Within HSE06 + Boltzmann transport with a constant relaxation time, Ta2OsB2 in P4/mnc (r2SCAN structure) (remark: the same calculation in r2SCAN missed its lab check on Hall coefficients for a constant mean free path; the mean Hall coefficient's sign depends on the scattering that is assumed) is found to have a weak-field ordinary Hall coefficient at 295 K with the magnetic field along the a axis of 2.65 ×10⁻¹⁰ m³/C, a low-field ordinary Hall coefficient RH at 295 K for B ∥ c of -9.56 ×10⁻¹⁰ m³/C and an orientation-averaged normal Hall coefficient at 295 K (low field, negative for n-type conduction) of -1.42 ×10⁻¹⁰ m³/C.

Within r2SCAN + Boltzmann transport with a constant mean free path, intermetallic Li2PdIn in F-43m (DFT-r2SCAN optimised crystal structure) (remark: this method missed its lab check; the mean Hall coefficient's sign depends on the scattering that is assumed; the bands' parts of the mean Hall coefficient nearly cancel, so unequal scattering could change even its sign) is found to have an ordinary Hall coefficient for ωcτ ≪ 1 at 295 K (RH < 0 for electrons) of -0.059 ×10⁻¹⁰ m³/C.

Within r2SCAN+SOC + Boltzmann transport with a constant relaxation time, B2 SrCd (DFT-r2SCAN optimised crystal structure) (remark: the same calculation in r2SCAN missed its lab check on Hall coefficients for a constant mean free path) is found to have an ordinary Hall coefficient for ωcτ ≪ 1 at 295 K (RH < 0 for electrons) of 0.346 ×10⁻¹⁰ m³/C.

Within LAK + Boltzmann transport with a constant relaxation time, intermetallic KAu4In6 in P-6m2 (DFT-r2SCAN optimised crystal structure) (remark: the same calculation in r2SCAN missed its lab check on Hall coefficients for a constant mean free path) is found to have a weak-field ordinary Hall coefficient at 295 K with the magnetic field along the a axis of 2.79 ×10⁻¹⁰ m³/C, a low-field ordinary Hall coefficient RH at 295 K for B ∥ c of 5.72 ×10⁻¹⁰ m³/C and an orientation-averaged normal Hall coefficient at 295 K (low field, negative for n-type conduction) of 3.77 ×10⁻¹⁰ m³/C.

Within LAK + Boltzmann transport with a constant relaxation time, Zr5Sn3P (zirconium tin phosphide) in P63/mcm (DFT-r2SCAN optimised crystal structure) (remark: the same calculation in r2SCAN missed its lab check on Hall coefficients for a constant mean free path; a component's sign depends on the scattering that is assumed) is found to have a weak-field ordinary Hall coefficient at 295 K with the magnetic field along the a axis of 6.16 ×10⁻¹⁰ m³/C, a low-field ordinary Hall coefficient RH at 295 K for B ∥ c of -3.01 ×10⁻¹⁰ m³/C and an orientation-averaged normal Hall coefficient at 295 K (low field, negative for n-type conduction) of 3.10 ×10⁻¹⁰ m³/C.

intermetallic Ni2AuSn4 in R-3m was studied in r2SCAN + Boltzmann transport with electron-phonon scattering (remark: this method missed its lab check on Hall coefficients for a constant mean free path; so anisotropic that a polycrystal's value can lie far from the mean; may not be converged), where its weak-field ordinary Hall coefficient at 295 K with the magnetic field along the a axis equals 0.260 ×10⁻¹⁰ m³/C, its low-field ordinary Hall coefficient RH at 295 K for B ∥ c equals 0.663 ×10⁻¹⁰ m³/C, its orientation-averaged normal Hall coefficient at 295 K (low field, negative for n-type conduction) equals 0.394 ×10⁻¹⁰ m³/C and its 295 K Hall mobility calculated from directional means (phonon scattering only) equals 4.0 cm² V⁻¹ s⁻¹.

intermetallic AuBe5 in F-43m (DFT-r2SCAN optimised crystal structure) was studied in LAK + Boltzmann transport with a constant relaxation time (remark: the same calculation in r2SCAN missed its lab check on Hall coefficients for a constant mean free path), where its ordinary Hall coefficient for ωcτ ≪ 1 at 295 K (RH < 0 for electrons) equals -1.20 ×10⁻¹⁰ m³/C.

Within LAK + Boltzmann transport with a constant mean free path, V2H in I41/amd (r2SCAN structure) (remark: the same calculation in r2SCAN missed its lab check) is found to have a weak-field ordinary Hall coefficient at 295 K with the magnetic field along the a axis of 1.54 ×10⁻¹⁰ m³/C, a low-field ordinary Hall coefficient RH at 295 K for B ∥ c of 1.42 ×10⁻¹⁰ m³/C and an orientation-averaged normal Hall coefficient at 295 K (low field, negative for n-type conduction) of 1.50 ×10⁻¹⁰ m³/C.

Within r2SCAN+SOC + Boltzmann transport with a constant relaxation time, intermetallic LiRhSn4 in I4/mcm (DFT-r2SCAN optimised crystal structure) (remark: the same calculation in r2SCAN missed its lab check on Hall coefficients for a constant mean free path; a component's sign depends on the scattering that is assumed; may not be converged; so anisotropic that a polycrystal's value can lie far from the mean) is found to have a weak-field ordinary Hall coefficient at 295 K with the magnetic field along the a axis of 1.31 ×10⁻¹⁰ m³/C, a low-field ordinary Hall coefficient RH at 295 K for B ∥ c of -4.22 ×10⁻¹⁰ m³/C and an orientation-averaged normal Hall coefficient at 295 K (low field, negative for n-type conduction) of -0.538 ×10⁻¹⁰ m³/C.

Hf2PdSb3 in P-4m2 (r2SCAN structure) was studied in r2SCAN+SOC + Boltzmann transport with a constant relaxation time (remark: the same calculation in r2SCAN missed its lab check on Hall coefficients for a constant mean free path; so anisotropic that a polycrystal's value can lie far from the mean), where its weak-field ordinary Hall coefficient at 295 K with the magnetic field along the a axis equals 2.25 ×10⁻¹⁰ m³/C, its low-field ordinary Hall coefficient RH at 295 K for B ∥ c equals -1.83 ×10⁻¹⁰ m³/C and its orientation-averaged normal Hall coefficient at 295 K (low field, negative for n-type conduction) equals 0.889 ×10⁻¹⁰ m³/C.

intermetallic Pd2In in Pnma (r²SCAN geometry, b < a < c setting) was studied in LAK + Boltzmann transport with a constant mean free path (remark: the same calculation in r2SCAN missed its lab check; the mean Hall coefficient's sign depends on the scattering that is assumed; so anisotropic that a polycrystal's value can lie far from the mean), where its weak-field ordinary Hall coefficient at 295 K with the magnetic field along the a axis equals 0.699 ×10⁻¹⁰ m³/C, its ordinary Hall effect (OHE) coefficient in a weak b-axis magnetic field at 295 K (negative for electrons) equals -3.58 ×10⁻¹⁰ m³/C, its low-field ordinary Hall coefficient RH at 295 K for B ∥ c equals 1.52 ×10⁻¹⁰ m³/C and its orientation-averaged normal Hall coefficient at 295 K (low field, negative for n-type conduction) equals -0.454 ×10⁻¹⁰ m³/C.

Within LAK + Boltzmann transport with a constant mean free path, Cu3Au-type NaPb3 (DFT-r2SCAN optimised crystal structure) (remark: the same calculation in r2SCAN missed its lab check) is found to have an ordinary Hall coefficient for ωcτ ≪ 1 at 295 K (RH < 0 for electrons) of -1.04 ×10⁻¹⁰ m³/C.

Within r2SCAN+SOC + Boltzmann transport with a constant mean free path, YCd3 in Fm-3m (r2SCAN structure) (remark: the same calculation in r2SCAN missed its lab check) is found to have an ordinary Hall coefficient for ωcτ ≪ 1 at 295 K (RH < 0 for electrons) of -4.29 ×10⁻¹⁰ m³/C.

Within LAK + Boltzmann transport with a constant relaxation time, BaCu6As2 (barium copper arsenide) in P4/mmm (DFT-r2SCAN optimised crystal structure) (remark: the same calculation in r2SCAN missed its lab check on Hall coefficients for a constant mean free path) is found to have a weak-field ordinary Hall coefficient at 295 K with the magnetic field along the a axis of 5.02 ×10⁻¹⁰ m³/C, a low-field ordinary Hall coefficient RH at 295 K for B ∥ c of -5.00 ×10⁻¹⁰ m³/C and an orientation-averaged normal Hall coefficient at 295 K (low field, negative for n-type conduction) of 1.68 ×10⁻¹⁰ m³/C.

Within r2SCAN+SOC + Boltzmann transport with a constant mean free path, LaPdO3 (lanthanum palladium oxide) in Pnma (r²SCAN geometry, c < a < b setting) (remark: the same calculation in r2SCAN missed its lab check; the mean Hall coefficient's sign depends on the scattering that is assumed; so anisotropic that a polycrystal's value can lie far from the mean) is found to have a weak-field ordinary Hall coefficient at 295 K with the magnetic field along the a axis of -2.09 ×10⁻¹⁰ m³/C, an ordinary Hall effect (OHE) coefficient in a weak b-axis magnetic field at 295 K (negative for electrons) of 2.02 ×10⁻¹⁰ m³/C, a low-field ordinary Hall coefficient RH at 295 K for B ∥ c of -1.71 ×10⁻¹⁰ m³/C and an orientation-averaged normal Hall coefficient at 295 K (low field, negative for n-type conduction) of -0.593 ×10⁻¹⁰ m³/C.

Within LAK + Boltzmann transport with a constant relaxation time, intermetallic BaPd5 in P6/mmm (DFT-r2SCAN optimised crystal structure) (remark: the same calculation in r2SCAN missed its lab check on Hall coefficients for a constant mean free path; a component's sign depends on the scattering that is assumed) is found to have a weak-field ordinary Hall coefficient at 295 K with the magnetic field along the a axis of -1.88 ×10⁻¹⁰ m³/C, a low-field ordinary Hall coefficient RH at 295 K for B ∥ c of 1.14 ×10⁻¹⁰ m³/C and an orientation-averaged normal Hall coefficient at 295 K (low field, negative for n-type conduction) of -0.875 ×10⁻¹⁰ m³/C.